Calculated properties

Task: estimate the RPA@PBEsol//r2SCAN+rVV10 result for AlCl₃ adsorbed on an α-cristobalite SiO₂(101) slab carrying 4.9 OCH₃ per nm² (coverage 0.61 per nm², intact) (remark: not checked against measurements; counts from the monomer, though the vapour can be largely dimers; at best metastable, as a reacted form is lower in r2SCAN+rVV10).
Answer: adsorption energy E_ads (negative = exothermic) -1.45 eV